Calculated properties

Zn at the Σ5 (210)[001] symmetric tilt grain boundary in fcc Ir, replacing Ir, 1.21 solute atoms per nm² by r2SCAN => shortest Zn-Ir distance 2.41 Å, Bader charge of the Zn solute 0.61 e, expansion normal to the boundary, relative to the clean one -0.03 Å